First-principles data

Q: What does GGA-PBE give for triclinic La4Sc3InO12 [P-1, No. 2]?
A: The volume is 13.8 Å³/atom.

Task: estimate the MACE-MPA-0 (machine-learned potential) result for tetragonal Sr2TiSnO6 [P4/mmm, No. 123].
Answer: volume 13.0 Å³/atom

Q: What does GGA-PBEsol give for orthorhombic LuYNi2In (010) [Amm2, No. 38] (3.8 Å thick film)?
A: The density of states within about 0.2 eV of the Fermi level is 0.757 states/eV per atom.

Q: What does SevenNet-0 (machine-learned potential) give for monoclinic Fe3CoNi2 [C2/m, No. 12]?
A: The lowest optical phonon at the zone centre (negative if imaginary) is 114.0 cm⁻¹.